DFT results

## titanium silicide Ti₁₀Si₇ [P3̄1m], substitutional Ga impurity at the Si site (Ga_Si) (12-fold site), 1 out of 14
PBEsol results
substitutional energy: 0.93 eV

## calcium metagermanate wollastonite [P1̄], substitutional Pb impurity at the Ge site (Pb_Ge) (site 3 of 3), 1 out of 6
r2SCAN results
substitutional energy: 3.59 eV

## zirconium copper silicide Zr₂CuSi₄ [Cmcm], (001) face, 7.3-Å-thick slab
PBEsol results
workfunction: 4.34 eV

## Ti-Cu-Zn-Al compound TiCu₄ZnAl₂ [P4/mmm], substitutional Au impurity at the Zn site (Au_Zn), 1 out of 4
r²SCAN+SOC results
substitutional energy: 0.16 eV

## Sn₃Sb₂Se₆ [P3̄1m]
vdW-DF-cx results
remark: doubtful
average DOS within approximately ±0.4 eV of the Fermi level: 0.123 states/eV per atom

## Pt-Ni compound PtNi₃ [I4/mmm], (100) face, 5.4-Å-thick slab
HSE06 results
remark: doubtful: the cells may be in different spin or electronic states, so their differences needn't come from the stated change
workfunction: 4.32 eV

## Ca-Cu-In compound Ca₅Cu₂In [Fmmm], neutral In vacancy (V_In), 32-atom supercell
HSE12s results
average DOS within approximately ±0.4 eV of the Fermi level: 0.568 states/eV per atom

## Al-Ir-Co compound AlIrCo₄ [F4̄3m]
revTPSS results
average DOS within approximately ±0.4 eV of the Fermi level: 1.107 states/eV per atom
near-EF spin polarization: -64.69 %
maximum site-projected spin moment: 1.621 μB

## barium zinc phosphide Ba₃Zn₂P₄ [C2/m], (010) face, 8.6-Å-thick slab
HSE06 results
calculated Eg^dir: 0.709 eV

## B4PAsSb2 [I-42m], neutral B vacancy, 32-atom cell
HSE06 results
calculated occupied-unoccupied gap: 0.000 eV

## strontium nickel copper silicide SrNiCuSi [P6̄m2], substitutional Ag impurity at the Cu site (Ag_Cu), 1 out of 8
SG4 results
remark: doubtful: it includes the strain energy of another functional's geometry
substitutional energy: 0.52 eV

## strontium calcium telluride SrCaTe₄ [P4/nbm], (100) face, 13.7-Å-thick slab
PBEsol results
electron affinity χ: 3.84 eV